First-principles data

r2SCAN+rVV10 gives amorphous Y-doped HfO2 (6 cation % Y) (remark: a learned potential made the glass) a harmonic heat capacity (100 K) of 0.117 J/(g K), a harmonic heat capacity (150 K) of 0.173 J/(g K), a harmonic heat capacity (200 K) of 0.217 J/(g K), a harmonic heat capacity (250 K) of 0.251 J/(g K), a harmonic heat capacity (300 K) of 0.275 J/(g K) and a harmonic heat capacity (400 K) of 0.306 J/(g K).